Computed values

crystal & space group & case & functional & estimated relative weight of Rh states in the Fermi-level PDOS [%] & estimated relative weight of Zr states in the Fermi-level PDOS [%] \\
\hline
cubic Rh & Fm-3m & random distribution of Zr on the Rh sublattice, concentration of 2.9 per 100 host sites & r2SCAN on PBEsol geometries & 99 & 1 \\